Computed values

Formula, Symmetry, Case, Functional, Remark, Result
m-zirconium oxide, -, "C_O–Ta_Zr complex, charge 0, spin 1/2, on the O site with 4 Zr at a mean 2.21 Å, about C1 symmetry, nucleus: O with 3 Zr at 2.05 to 2.18 Å, 2.95 Å from the atom with the most spin", r2SCAN on HSE06 geometries, this charge is never the stable one, quadrupolar coupling constant χ of oxygen-17 -0.53 MHz; Voronoi atomic spin population ρ 0.025 electrons
zirconium orthosilicate, "I4₁/amd, No. 141", "F_O, charge 0, spin 1/2, about Cs symmetry, nucleus: O with 1 Si at 1.62 Å and 2 Zr at 2.12 to 2.19 Å, 2.12 Å from the atom with the most spin", r2SCAN on HSE06 geometries, this charge is never the stable one, quadrupolar coupling constant χ of oxygen-17 -2.24 MHz; Voronoi atomic spin population ρ 0.031 electrons
monoclinic hafnium dioxide, -, "C_O–Sc_Hf complex, charge +1, spin 1, on the O site with 3 Hf at a mean 2.08 Å, about C1 symmetry, nucleus: O with 4 Hf at 2.11 to 2.26 Å, 2.56 Å from the atom with the most spin", DFT-HSE06, "the ground state is unsure; the sign means little, as η is near 1", quadrupolar coupling constant χ of oxygen-17 -1.03 MHz; electric field gradient asymmetry parameter 0.92
cubic Y2O3, Ia-3, "Ca on Y's site, charge 0, spin 1/2, on the Y site with 6 O at a mean 2.28 Å, about C1 symmetry, nucleus: O with 3 Y at 2.24 to 2.28 Å and 1 Ca at 2.37 Å, 2.96 Å from the atom with the most spin", r2SCAN on HSE06 geometries, "a lower, rearranged state exists", quadrupolar coupling constant χ of oxygen-17 1.08 MHz; Voronoi atomic spin population ρ 0.043 electrons
HfSiO4, I41/amd, "Y on Hf's site next to interstitial H, charge -1, spin 1/2, about C1 symmetry, nucleus: O with 1 Si at 1.62 Å, 1 Hf at 2.14 Å and 1 Y at 2.25 Å, 1.99 Å from the atom with the most spin", r2SCAN on HSE06 geometries, this charge is never the stable one, quadrupolar coupling constant χ of oxygen-17 -2.73 MHz; Voronoi atomic spin population ρ 0.072 electrons
anatase titania, -, "Al_Ti–Y_Ti complex, charge -1, spin 1/2, about Cs symmetry, nucleus: O with 3 Ti at 1.92 to 2.00 Å, 2.69 Å from the atom with the most spin, mean of 2 alike", DD-PBE0 on HSE06 geometries, "this charge is never the stable one; the sign means little, as η is near 1", quadrupolar coupling constant χ of oxygen-17 -1.10 MHz
alpha-aluminium oxide, -, "Y_Al–Zn_Al complex, charge +1, spin 1, about C1 symmetry, nucleus: O with 2 Al at 1.89 to 1.91 Å, 1 Zn at 2.05 Å and 1 Y at 2.12 Å, 2.61 Å from the atom with the most spin", DD-PBE0 on HSE06 geometries, "the sign means little, as η is near 1", quadrupolar coupling constant χ of oxygen-17 -3.44 MHz
ordered Hf₀.₅Zr₀.₅O₂, "Pc, No. 7", "Sb_Hf, polar orthorhombic phase, Hf and Zr in alternate (001) planes, charge 0, spin 1/2, about C1 symmetry, nucleus: O with 1 Hf at 2.06 Å, 1 Sb at 2.08 Å and 1 Zr at 2.19 Å, 2.08 Å from the atom with the most spin", r2SCAN on HSE06 geometries, this charge is never the stable one, quadrupolar coupling constant χ of oxygen-17 -3.59 MHz; Voronoi atomic spin population ρ 0.066 electrons